First-principles data

* Zr3TaSi2Ge2 in Fmmm: r²SCAN (remark: doubtful: it includes the strain energy of another functional's geometry) Zr2SiGe–Ta2SiGe mixing energy (Pmmm endmembers as reference) 17.02 meV atom⁻¹